With r2SCAN+rVV10, we obtain for initially bare bixbyite In2O3(111), after replacing 10.1 O per nm² by S (1.78 nm² cell) (remark: a rebuilt layer, which a real surface needn't reach) a shift of the vacuum level from the unmodified surface (against the potential deep in the slab) of 1.18 eV.

With r2SCAN+rVV10, we obtain for S-exchanged, initially bare w-ZnO(10-10) (4.5 O nm⁻² replaced) (1.34 nm² cell) a shift of the vacuum level from the unmodified surface (against the potential deep in the slab) of 0.69 eV.

Calculations on HCl-adsorbed aminated monoclinic HfO2(001) (1.9 HCl/nm² on a surface with 3.8 bridging NH2/nm² and 3.8 bridging OH/nm²) (1.05 nm² cell) with rev-vdW-DF2//r2SCAN+rVV10 (remark: a rebuilt layer, which a real surface needn't reach; the starting surface has a lower form) yield a shift of the vacuum level from the unmodified surface (against the potential deep in the slab) of -0.58 eV.

With r2SCAN+rVV10, we obtain for a rearranged form of amorphous SiO2 with OH, after adsorbing 4.1 HF per nm² (1.45 nm² cell) (remark: a rebuilt layer, which a real surface needn't reach; one patch of a glass that a learned potential made) a shift of the vacuum level from the unmodified surface (against the potential deep in the slab) of 0.25 eV.

With RPBE//r2SCAN+rVV10, we obtain for hydroxylated rutile SnO2(110), with 4.7 terminal OH and 4.7 bridging OH per nm², after adsorbing 3.1 HCl per nm² (1.29 nm² cell) (remark: sensitive to the slab's thickness) a shift of the vacuum level from the unmodified surface (against the potential deep in the slab) of 0.48 eV.

Calculations on HF/TiO2(110) (rutile, 1.7 molecules nm⁻² adsorbed on the clean surface) (1.15 nm² cell) with rev-vdW-DF2//r2SCAN+rVV10 (remark: a rebuilt layer, which a real surface needn't reach; sensitive to the slab's thickness) yield a shift of the vacuum level from the unmodified surface (against the potential deep in the slab) of 0.02 eV.

With r2SCAN+rVV10, we obtain for HCl-adsorbed Ge(100) (θ = 4.7 HCl/nm², clean starting surface: p(2×2), buckled dimers) (1.28 nm² cell) (remark: a rebuilt layer, which a real surface needn't reach; this method missed its lab check on level shifts) a shift of the vacuum level from the unmodified surface (against the potential deep in the slab) of 0.99 eV.

Calculations on initially bare amorphous Al2O3, after replacing 0.9 O per nm² by 2 F each (1.11 nm² cell) with r2SCAN+rVV10 (remark: a rebuilt layer, which a real surface needn't reach; one patch of a glass that a learned potential made; the slab may be too thin) yield a shift of the vacuum level from the unmodified surface (against the potential deep in the slab) of -0.07 eV.

Calculations on silicon (100) surface, initially bare with p(2×2) buckled dimers, with 13.5 × 10¹⁴ Br atoms/cm² adsorbed (1.18 nm² cell) with RPBE//r2SCAN+rVV10 (remark: a rebuilt layer, which a real surface needn't reach; r2SCAN+rVV10 missed its lab check on level shifts) yield a shift of the vacuum level from the unmodified surface (against the potential deep in the slab) of 0.53 eV.

Calculations on initially bare Si0.5Ge0.5(100), with buckled dimers (p(2×2)), after adsorbing 8.2 F per nm² (1.23 nm² cell) with r2SCAN+rVV10 (remark: a rebuilt layer, which a real surface needn't reach; one random arrangement of the alloy; this method missed its lab check on level shifts) yield a shift of the vacuum level from the unmodified surface (against the potential deep in the slab) of 0.86 eV.

Calculations on initially bare m-ZrO2(-111) after adsorption of 0.8 HF/nm² (1.33 nm² cell) with r2SCAN+rVV10 yield a shift of the vacuum level from the unmodified surface (against the potential deep in the slab) of -0.09 eV.

Calculations on initially bare GaN(10-10), after adsorbing 1.0 HF per nm² (0.99 nm² cell) with RPBE//r2SCAN+rVV10 yield a shift of the vacuum level from the unmodified surface (against the potential deep in the slab) of 0.45 eV.

Calculations on the hydroxylated (111) face of MgO with chlorine in place of 13.1 of the original 13.1 bridge-bonded OH groups per square nanometer (0.92 nm² cell) with r2SCAN+rVV10 (remark: a rebuilt layer, which a real surface needn't reach) yield a shift of the vacuum level from the unmodified surface (against the potential deep in the slab) of 3.83 eV.

Calculations on monolayer MoS2, after replacing 5.7 S per nm² by Cl (1.40 nm² cell) with r2SCAN+rVV10 (remark: a rebuilt layer, which a real surface needn't reach) yield a shift of the vacuum level from the unmodified surface (against the potential deep in the slab) of -0.66 eV.

With r2SCAN+rVV10, we obtain for H-covered InP(110) at a coverage of 1.4 H atoms/nm², starting from the clean surface (1.47 nm² cell) (remark: this method missed its lab check on level shifts) a shift of the vacuum level from the unmodified surface (against the potential deep in the slab) of -0.26 eV.

With rev-vdW-DF2//r2SCAN+rVV10, we obtain for β-Si3N4(0001) with 6.0 NH2 and 6.0 NH per nm², after replacing 4.0 NH2 per nm² by Br (1.50 nm² cell) a shift of the vacuum level from the unmodified surface (against the potential deep in the slab) of 1.58 eV.

Calculations on the hydroxylated (010) face of beta-Ga2O3, bearing 5.8 terminal and 5.8 bridging OH per square nanometer, onto which 4.4 HCl per square nanometer have been adsorbed (1.37 nm² cell) with rev-vdW-DF2//r2SCAN+rVV10 yield a shift of the vacuum level from the unmodified surface (against the potential deep in the slab) of 1.12 eV.

With r2SCAN+rVV10, we obtain for AlN(0001) (initially 0.75 ML NH2 + 0.25 ML NH3 filling the Al top sites) with 9.0 Cl atoms per nm² in place of NH2 (1.00 nm² cell) (remark: the polar slab has an unscreened field) a shift of the vacuum level from the unmodified surface (against the potential deep in the slab) of 2.19 eV.

Calculations on initially unpassivated, dimerized diamond (100) in the symmetric (2×1) structure, after adsorbing 23.7 hydrogen atoms per nm² (1.01 nm² cell) with r2SCAN+rVV10 (remark: a rebuilt layer, which a real surface needn't reach; r2SCAN+rVV10's magnetism here may be an artefact; this method missed its lab check on level shifts) yield a shift of the vacuum level from the unmodified surface (against the potential deep in the slab) of -2.76 eV.

Calculations on Cl-substituted 4H-SiC(0001):OH (initially one OH per top-layer Si, 1.0 OH nm⁻² replaced) (0.98 nm² cell) with r2SCAN+rVV10 (remark: on the hexagonally stacked one of this polytype's two terraces; the starting surface has a lower form; this method missed its lab check on level shifts) yield a shift of the vacuum level from the unmodified surface (against the potential deep in the slab) of 0.16 eV.

Calculations on initially clean bixbyite Y2O3(111) with 6.2 O atoms per nm² each replaced by 2 Cl (1.94 nm² cell) with RPBE//r2SCAN+rVV10 (remark: a rebuilt layer, which a real surface needn't reach) yield a shift of the vacuum level from the unmodified surface (against the potential deep in the slab) of 2.39 eV.

With rev-vdW-DF2//r2SCAN+rVV10, we obtain for the hydroxylated (0001) face of hexagonal-phase La2O3 in a rearranged configuration with OH, after exchanging 0.8 OH per square nanometer for chlorine (1.20 nm² cell) a shift of the vacuum level from the unmodified surface (against the potential deep in the slab) of 0.26 eV.